Computed values

ferroelectric orthorhombic (Pca2_1) HfO2 with 1.56% uncompensated oxygen vacancies (per O site) ((111) film at 0% biaxial strain, Hf32O63 cell, uniform polarization reversal with the polar and spacer layers swapping roles) was studied in r2SCAN+rVV10 (remark: not checked against measurements), where its energy of the switched state relative to the initial state, with the dopant sites unchanged equals 8.3 meV per formula unit, its Ps = ΔP/2 along the c axis equals 54.6 μC/cm2 and its out-of-plane component of the spontaneous polarization (Ps) equals 31.8 μC/cm2. an isolated pair of neutral F and W atoms (lowest electronic state found, the interaction energy over the bare nuclei's repulsion) was studied in scalar-relativistic r2SCAN (remark: not checked against measurements; lacks spin-orbit coupling, which matters here), where its screening function at r = 0.8 Å equals 0.0137, its screening function at r = 0.9 Å equals 0.00896, its screening function at r = 1 Å equals 0.00578, its screening function at r = 1.1 Å equals 0.00358, its screening function at r = 1.2 Å equals 0.00205 and its screening function at r = 1.3 Å equals 0.000984. Within r²SCAN, an additional F atom in a-Ru50Ta50 (in one cell, at the highest saddle of the easiest endless path, with nearby atoms Ta 2.08, Ta 2.08, Ta 2.17, Ta 2.57, Ta 2.63 Å away, without zero-point energy) (remark: not checked against measurements; for H in metallic glasses such barriers are mostly above the measured ones; a learned potential made the glass) is found to have a per-atom permeation barrier relative to gaseous F2 of -0.36 eV and a diffusion activation energy of 1.65 eV. Within ωB97M-V//PBE0-D3(BJ), the gas-phase reaction InH2Cl → InHCl + H (remark: not checked against measurements) is found to have a bond strength as the dissociation enthalpy at T = 298 K of 293.4 kJ mol⁻¹, a reaction Gibbs free energy at 298 K and 1 bar of 258 kJ mol⁻¹, a reaction Gibbs free energy at 500 K and 1 bar of 233 kJ mol⁻¹ and a reaction Gibbs free energy at 700 K and 1 bar of 208 kJ mol⁻¹. Within PBEsol ΔSCF on r2SCAN+rVV10 geometries, a Hf atom (in C9H17HfN2; bonded to 2 N and 5 C, and to 2 Si of the surface) of the adsorbed product of the step HfCp(NMe2)3 → Hf(C5H5)(NMe2)2* + NMe2* on bare Si(100) in the p(2×2) buckled-dimer reconstruction (at a coverage of 0.85/nm²) (remark: its lab check passed, but had no case like this; its calibration, in a metal, may not carry over; the product may have lower forms; less sure, as electrons probably drifted into a level that the hole pulls down; less sure for a transition metal in a compound) is found to have a binding energy Eb of the hafnium 4f7/2 level with respect to the vacuum level of the surface without adsorbates (calibrated to one measured line) of 20.71 eV. Within ωB97M-V//ωB97X-D3(BJ), gaseous BMe2(PH3) (name: dimethyl(phosphine)boron) is found to have a B 2p character of the vertically ionized orbital of 46 %, a H 1s character of the vertically ionized orbital of 31 %, a P 3p character of the vertically ionized orbital of 10 %, an ionized-orbital character not attributable to occupied free-atom shells (vertical ionization) of 11 % and an RMS radius of the orbital vacated by vertical ionization of 1.9 Å. Within transition-state theory on r2SCAN+rVV10, the reaction Si-OH + HCl → Si-Cl + H2O of one molecule with one Si-OH bond in amorphous SiO2 network averaging 1/6 OH group per Si atom (model stoichiometry Si36O75H6) (single site chosen for low TS energy, bond length: 1.61 Å, attacked Si coordination: 4 O, leaving O coordination: 1 H + 1 Si, bond angle at that O: 125°) (remark: not checked against measurements; the glass is a bond-switching model; the highest of 2 saddles; no tunnelling or back reaction) is found to have a log10 of the frequency factor in s⁻¹ at 900 °C, zero-point term included of 11.5. An O atom (bonded to 1 In and 2 Ga; to 2 In and 2 Ga without the defect; 2.71 Å from the defect) at an O vacancy holding one H (charge -1; as H on metal; the missing O was bonded to 2 In and 2 Ga; nearest metals Ga at 2.1 Å, In at 2.4 Å, Ga at 2.4 Å, In at 2.8 Å and In at 3.2 Å) in a-InGaZnO4 (cooling rate 270 K/ps) was studied in LAK on r2SCAN geometries (remark: such values missed their lab check; a learned potential made the glass; it may ionize in a larger cell; metals trap two of the electrons, and in HSE06 such forms are almost never as stable as charge +1; includes a lasting rearrangement of the glass), where its C_Q(¹⁷O) equals 2.86 MHz. the gas-phase dissociation GeMe3(OCH2CF3)⁺ → GeMe2(OCH2CF3)⁺ + CH3 was studied in ωB97M-V//ωB97X-D3(BJ) (remark: not checked against measurements), where its ΔE of dissociation at 0 K equals 0.57 eV. Within r2SCAN+rVV10, the band of the antisymmetric C-H stretch of CH3 bonded to C (2 modes per cell) at the reacting site after the step OH* + EtSH → SEt* + H2O on hydroxylated (-111) surface of monoclinic HfO2 with 2.3 terminal OH/nm² and 2.3 bridging OH/nm² (in-plane cell area of 1.3 nm²) (remark: the product may have lower forms) is found to have a mean bond length ⟨r⟩ of the stretching bonds of 1.094 Å and a bond-projected interatomic force constant in Cartesian coordinates of 29.5 eV/Å². Within HSE06-D3(BJ), the band of the antisymmetric N-H stretch of NH2 bonded to Si (4 modes per cell) at the reacting site after the step N-H* + HfCl4 → N-HfCl3* + HCl on α-cristobalite SiO2(101) slab bearing 4.9 NH2 per square nanometer of surface (in-plane cell area of 1.6 nm²) (remark: not checked against measurements; one of several forms of this termination; the product may have lower forms) is found to have an infrared band strength per cell for out-of-plane polarisation of 16 km/mol. Within detailed balance with unit sticking on r2SCAN+rVV10//rev-vdW-DF2, SiCl3CH2CHCH2 adsorbate on Ni-terminated δ-Ni2Si(100) (lattice axes b < a < c) (remark: the same calculation in rev-vdW-DF2 missed its lab check on binding energies) is found to have a desorption rate constant at 200 °C, log10(k/s⁻¹) of -1.9, a desorption rate constant at 300 °C, log10(k/s⁻¹) of 1.7 and a desorption rate constant at 400 °C, log10(k/s⁻¹) of 4.2. wurtzite-structure GaN containing 8.33 at.% zinc and 8.33 at.% silicon relative to total cations (σ = 0, single SQS configuration, Ga40Zn4Si4N48) was studied in LDA (remark: not checked against measurements), where its √(C33^D/ρ) equals 8.18 km s⁻¹. Within transition-state theory on RPBE with r2SCAN+rVV10's prefactor, a lone copper adatom at a B step on Cu(111) whose edge has zinc in every second site (remark: the same calculation in r2SCAN+rVV10 missed its lab check on barriers; the added element's arrangement is assumed; the prefactor is assumed, and may be tenfold off; only a scale, as the barrier is under 3 kT) is found to have a per-path rate constant for interlayer exchange down the step at 250 °C of 1.1e+11 s⁻¹ and a per-path rate constant for interlayer exchange down the step at 400 °C of 2.1e+11 s⁻¹. Within HSE06-D3//r2SCAN+rVV10, SiCl2 adsorbate on dimerized Si0.5Ge0.5(100), 2×1 reconstruction, every dimer atom carrying exactly one H (coverage 0.82 per nm², reacted: its Si on 1 Ge and 1 Si, inserted into a surface bond, and in the surface 1 Ge-Si bond opened) (remark: not checked against measurements; one random arrangement of the alloy; other products may be lower) is found to have a reactive adsorption energy from the gas (negative if exothermic) of -2.36 eV. the gas-phase reaction Ti(OEt)4 → TiH(OEt)3 + MeCHO was studied in ωB97M-V//PBE0-D3(BJ) (remark: not checked against measurements; the saddle lies below the separated products), where its enthalpy of activation at 298 K (one step) equals 199.3 kJ mol⁻¹, its one-step Gibbs energy of the transition state relative to the reactants at 298 K and 1 bar equals 203 kJ mol⁻¹, its one-step Gibbs energy of the transition state relative to the reactants at 500 K and 1 bar equals 203 kJ mol⁻¹ and its one-step Gibbs energy of the transition state relative to the reactants at 700 K and 1 bar equals 203 kJ mol⁻¹. Within harmonic transition-state theory on r2SCAN+rVV10//rev-vdW-DF2, dissociation of adsorbed HCO into CH* and O* on Si-terminated t-MoSi2(112) (tetragonal) (remark: the same calculation in rev-vdW-DF2 missed its lab check on barriers; the surface itself rearranges) is found to have a log10 of the site-normalized backward rate constant in s⁻¹ at unit coverages, 300 °C of -7.9. the gas-phase dissociative electron attachment e⁻ + SnCl2(NMe2)2 → SnCl2(NMe2) + NMe2⁻ was studied in r2SCAN-D4//ωB97X-D3(BJ) (remark: not checked against measurements), where its thermochemical threshold at 0 K equals 1.32 eV. Within r2SCAN+rVV10, Mo(C6H6)2 adsorbed on a full inhibitor layer of bis(dimethylamino)dimethylsilane (bound by SiMe2(NMe2)2 → SiC4H12N* + C2H6N*; 1.1 per nm²), less one molecule per cell, on clean (100)-oriented TiN surface (A = 1.78 nm² per cell) (remark: not checked against measurements; a structure isn't fully relaxed; its electronic state is in doubt) is found to have a non-dissociative adsorption energy (negative if bound) of -0.98 eV. Within r²SCAN, Cu substituting for Ru at the coincidence interface of RuAl(110) with Si-terminated 3C-SiC(111) (most stable site, solute coverage 1 atom per 1.64 nm², 13:20 coincidence cell, 16.1° rotation, SiC strained 0.8% and -1.3%) (remark: an idealized interface, with no sites tried inside the SiC; the host has moments that may be an artifact) is found to have a smallest Cu-Si spacing around the Cu solute of 2.47 Å, a smallest Cu-Al spacing around the Cu solute of 2.51 Å, a smallest Cu-Ru spacing around the Cu solute of 2.79 Å, a smallest Cu-C spacing around the Cu solute of 3.26 Å, a Bader charge of the Cu solute of -0.72 e and a magnetic moment of the Cu solute (Hirshfeld) of 0.00 μB. gas-phase silyl group transfer between TaBr5 and Si2H6 producing Ta(SiH3)Br4 and SiH3Br was studied in ωB97M-V on a saddle from the learned potential OrbMol-v2 (remark: not checked against measurements; DFT didn't confirm this saddle), where its electronic energy of the singlet transition state relative to the separated reactants equals 122.4 kJ mol⁻¹. Within RPBE//rev-vdW-DF2, AlHI2 adsorbed on Al/Ni-terminated NiAl(110) (remark: the same calculation in rev-vdW-DF2 missed its lab check) is found to have an adsorption energy E_ads (negative = bound) of -1.26 eV and a formation energy (reference species: Al(s), HI(g), H2(g)) of -2.71 eV. Within r²SCAN, slip on (100) with slip vector [001] in RuSi (ruthenium monosilicide) (#221) (remark: not checked against measurements) is found to have a γus (normal relaxation only) of 1253 mJ/m², a fraction of the full slip at which the generalized stacking fault energy peaks, relaxed only along the normal of 0.5 and a τ_max (relaxed only along the normal) of 16.19 GPa. Within ωB97X-D3(BJ), gaseous Zn(SMe)2⁺ (doublet, cation of: bis(methanethiolato)zinc) is found to have a shortest centre–ligand Zn–S bond distance of 2.114 Å, a maximum Zn–S distance (central atom to ligand) of 2.276 Å and a θ_S-Zn-S of 174 degrees.